Computed values

spinel ZnIn2O4 (Fd-3m), face: (1 1 1) by DFT-r2SCAN -> surface energy γ of the (111) face with its energetically favored termination 1.39 J/m2
cubic NOs$_{2}$Zr$_{4}$ (Fd$\bar{3}$m, no. 227), face: (1 1 1) by DFT-r2SCAN -> surface energy γ of the (111) face with its energetically favored termination 1.70 J/m2